Simulation summary

Task: estimate the DFT-r2SCAN result for K$_2$U$_3$O$_9$ (space group P-3m1).
Answer: bulk modulus B 151 GPa

Task: estimate the DFT-r2SCAN result for Ca$_6$Ti$_3$Ta$_5$N$_{14}$ (space group R-3m).
Answer: bulk modulus B 220 GPa

Q: What does r²SCAN+rVV10 give for K$_2$MnV$_2$O$_7$ (space group C2/c)?
A: The bulk modulus B is 51 GPa.

Q: What does DFT-r2SCAN give for kesterite Ag$_2$ZnSiSe$_4$?
A: The bulk modulus B is 57 GPa.

Q: What does r²SCAN+rVV10 give for chalcopyrite ZnGeAs2 (space group I-42d)?
A: The bulk modulus B is 73 GPa.

Q: What does r²SCAN+rVV10 give for AlSbSe (space group Pm)?
A: The bulk modulus B is 24 GPa.

Q: What does DFT-r2SCAN give for Pd$_2$CuSn (space group P4/mmm)?
A: The bulk modulus B is 157 GPa.

Q: What does DFT-r2SCAN give for Re6OsIr (space group Pmm2)?
A: The bulk modulus B is 399 GPa.

Q: What does DFT-r2SCAN give for D03 Fe$_3$Co?
A: The bulk modulus B is 203 GPa.

Task: estimate the r²SCAN+rVV10 result for Au$_2$Zn$_3$ (space group Fdd2).
Answer: bulk modulus B 133 GPa

Task: estimate the r²SCAN+U result for RuWO$_4$ (space group Cmmm).
Answer: bulk modulus B 261 GPa

Task: estimate the DFT-r2SCAN result for trigonal SrCdO2 (space group P3m1, #156).
Answer: bulk modulus B 90 GPa

Q: What does r²SCAN+rVV10 give for zinc-blende AlAs (space group F-43m)?
A: The bulk modulus B is 77 GPa.
Measurements on it find a bulk modulus of 74 GPa (zincblende).

Q: What does DFT-r2SCAN give for HfTaCo$_4$ (space group F-43m)?
A: The bulk modulus B is 207 GPa.

Q: What does r²SCAN+rVV10 give for Cs2Tl2PdSn2Te9 (space group Fmmm)?
A: The bulk modulus B is 23 GPa.

Task: estimate the DFT-r2SCAN result for Cu3GeTa2NbO11 (space group C2/c).
Answer: bulk modulus B 218 GPa

Task: estimate the DFT-r2SCAN result for RuB$_3$ (space group P-6m2).
Answer: bulk modulus B 298 GPa

Task: estimate the DFT-r2SCAN result for LiFe$_3$Te$_4$ (space group P-43m).
Answer: bulk modulus B 39 GPa

Task: estimate the DFT-r2SCAN result for Hf$_6$Co$_2$O (space group C2/m).
Answer: bulk modulus B 145 GPa

Q: What does r²SCAN+rVV10 give for K$_2$Cu$_3$Se$_3$ (space group P4/nmm)?
A: The bulk modulus B is 37 GPa.

Task: estimate the r²SCAN+rVV10 result for ordered CaSnTe$_{1.75}$Se$_{0.25}$ (space group I4mm).
Answer: bulk modulus B 45 GPa

Task: estimate the DFT-r2SCAN result for Li$_2$BeGeS$_4$ (space group I-4).
Answer: bulk modulus B 52 GPa

Q: What does DFT-r2SCAN give for SrRh$_2$O$_4$ (space group Pnma)?
A: The bulk modulus B is 191 GPa.

Task: estimate the r²SCAN+rVV10 result for PbSn$_7$O$_{16}$ (space group Fmmm).
Answer: bulk modulus B 204 GPa